Calculated properties

* HfN (Fm-3m), argon trapped by the hafnium vacancy, Ar next to 6 N and 12 Hf: r²SCAN shortest Ar-N distance 2.50 Å, shortest Ar-Hf distance 3.15 Å, distance of Ar from the nearest ideal Hf site (a vacated one) 0.00 Å